Simulation summary

| crystal | symmetry | case | measured | method | result |
|---|---|---|---|---|---|
| TaMo2B2 | P4/mbm | - | - | r²SCAN | volumetric mass density 11.13 g/cc; energy relative to competing phases 97 meV per atom; atomisation energy per atom 6.82 eV/atom; density of states at the Fermi level 0.48 per eV per atom |
| epsilon-VO(PO4) | Cc | - | VO(PO4) (phase not stated): formation enthalpy -1658.5 kJ/mol (298 K) | r²SCAN | ΔHf -2.4 eV/atom |
| Hf3AlO | Cmcm | (010) facet | - | GGA-PBEsol | WF 3.6 eV |
| V3Sn | Cmcm | - | - | GGA-PBEsol | net magnetic moment μ 0.0 μ_B/atom |